crystal  space group  case  theory  remark  surface formation energy [J m⁻²]
orthorhombic Pt-Ni-Al compound PtNi3Al4(100) surface  Cmmm  t_film = 14.6 Å  PBE  doubtful: it includes the strain energy of another functional's geometry  2.2